B2 ruthenium aluminide, +0.8% uniaxial deformation along [001] by PBE => lowest optical phonon at the zone centre (negative if imaginary) 305.6 cm⁻¹
WMoS2Se2 [Cm] by r2SCAN+D3(BJ) => lowest optical phonon at the zone centre (negative if imaginary) 120.0 cm⁻¹, mean electronic relative permittivity 12.06, long-wavelength refractive index (mean over directions) 3.472
Ga2AlAs3 [P3m1, trigonal] by PET-OMAD-S+D3(BJ) (machine-learned potential) => lowest optical phonon at the zone centre (negative if imaginary) 50.86 cm⁻¹
MgHgSe2 [P3m1, trigonal] by SevenNet-l3i5 (machine-learned potential) => lowest optical phonon at the zone centre (negative if imaginary) 38.58 cm⁻¹
LiZn2 [P6/mmm, hexagonal] by PBE+D3(BJ) => lowest optical phonon at the zone centre (negative if imaginary) -131.8 cm⁻¹
1T-hafnium diselenide by PBE+D3(BJ) => lowest optical phonon at the zone centre (negative if imaginary) 97.93 cm⁻¹
ZnSnO3 [R32], started as R3 by PBEsol => lowest optical phonon at the zone centre (negative if imaginary) 99.46 cm⁻¹
GaBNP [P-6m2, hexagonal], -0.5% isotropic strain within the (0001) plane by PET-OMat-S+D3(BJ) (machine-learned potential) => lowest optical phonon at the zone centre (negative if imaginary) -53.93 cm⁻¹
Mg5Zn2O7 [R-3m, rhombohedral] by rigid-ion Morse (force field) => lowest optical phonon at the zone centre (negative if imaginary) 82.81 cm⁻¹
Mg2HgCo3O6 [P3m1, trigonal] by CHGNet 0.3.0 (machine-learned potential) => lowest optical phonon at the zone centre (negative if imaginary) -58.13 cm⁻¹
CsLi2Sb [Fm-3m, cubic] by PBEsol => lowest optical phonon at the zone centre (negative if imaginary) 68.42 cm⁻¹
Fe2CoPd2Ni3 [C2/m] by EAM (force field) => lowest optical phonon at the zone centre (negative if imaginary) 74.47 cm⁻¹